According to DD-PBE0 on r2SCAN geometries, one excess Pb atom in hydrogenated a-SiN at 20 at.% H (charge +2, Fermi level at mid-gap, mean over cells' lowest sites) (remark: not checked against measurements; the glass is a bond-switching model; the guest binds to a flaw of the glass in some cells) has a solution energy (against a free Pb atom) of -0.51 eV.
According to r2SCAN on r2SCAN+rVV10 geometries, one N2 molecule in Ga₂O₃ (amorphous) (at one cell's lowest site, centred 2.12 Å from the nearest atom of the undisturbed glass, closest contact N to O 2.47 Å) (remark: not checked against measurements; a learned potential made the glass) has a solution energy (from the free gas, negative if bound) of 1.25 eV.
At the PBEsol on r2SCAN geometries level, Au on C's site in ZrC [Fm-3m] (rich limits set by the pure elements or spontaneous vacancies, ignoring other compounds) (remark: not checked against measurements) shows a solution energy (Zr-rich, Au from bulk Au) of 2.76 eV and a solution energy (C-rich, Au from bulk Au) of 3.72 eV.
According to optB86b-vdW on r2SCAN geometries, interstitial Ag (Agᵢ) in TaB₂ [P6/mmm] (remark: not checked against measurements; it pushes an atom of B off its site) has a solution energy (against bulk Ag) of 9.22 eV.